r²SCAN run on Pt6ZnAl [#123] finished: absorptive part of the interband relative permittivity at 3 eV = 13, absorptive part of the interband relative permittivity at 5 eV = 5.7
r²SCAN run on Pd2PtAg9 [#123] finished: density of states at the Fermi level = 0.29 per eV per atom
r²SCAN run on NbAuZnAl [#47] finished: density of states at the Fermi energy including spin-orbit interaction = 0.47 per eV per atom
r²SCAN run on MnPd2 [#12] finished: second-order elastic constant C11 = 236 GPa, second-order elastic constant C12 = 135 GPa, second-order elastic constant C13 = 93.2 GPa, second-order elastic constant C22 = 201 GPa, second-order elastic constant C23 = 116 GPa, second-order elastic constant C33 = 245 GPa
HSE run on C16H12BClN2 [P21] finished: calculated electronic band gap = 2.69 eV
r²SCAN run on Hf5Al3C [P63/mcm] finished: principal EFG component V_zz at the Al site = 2.03 ×10²¹ V/m², (V_xx − V_yy)/V_zz at the Al site = 0.32, magnitude of C_Q(Al) = 7.18 MHz, highest zero-field quadrupole resonance frequency of the Al nuclei = 2.11 MHz, principal EFG component V_zz at the C site = -0.59 ×10²¹ V/m², (V_xx − V_yy)/V_zz at the C site = 0.00
r²SCAN run on CaLa2Rh9 [#166] finished: magnitude of C_Q(La) = 2.79 MHz, highest zero-field quadrupole resonance frequency of the La nuclei = 0.598 MHz
r²SCAN run on Zr3Co2Pd [#123] finished: nearest-neighbour Zr–Co distance = 2.78 Å, nearest-neighbour Zr–Pd distance = 2.89 Å
r²SCAN run on Ca2Pd5Au5 [Pmmm] finished: plasma frequency ω_p = 4.23 eV, square root of the mean-square Fermi velocity = 6.13 ×10⁵ m/s, ρ_0λ product = 18.4 ×10⁻¹⁶ Ω m², plasma frequency along the direction where it is lowest = 3.54 eV, largest intraband plasma frequency = 5.28 eV, product of bulk resistivity and mean free path (ρ_0λ) along the optimal axis = 14.1 ×10⁻¹⁶ Ω m²
r2SCAN+rVV10 run on C24H32N2O4 [P-1] finished: N 2p electron count per atom (filled states) = 3.5, band center ε_2p − E_VBM of occupied N states = -4.11 eV
r²SCAN run on MgAg8Al2 [#12] finished: principal EFG component V_zz at the Mg site = 0.22 ×10²¹ V/m², (V_xx − V_yy)/V_zz at the Mg site = 0.14, magnitude of C_Q(Mg) = 1.06 MHz, highest zero-field quadrupole resonance frequency of the Mg nuclei = 0.315 MHz, principal EFG component V_zz at the Al site = -0.59 ×10²¹ V/m², (V_xx − V_yy)/V_zz at the Al site = 0.22
r²SCAN run on TbPdGa2 [#63] finished: ε′(633 nm) = -1.1, imaginary part of the dielectric function at 633 nm = 18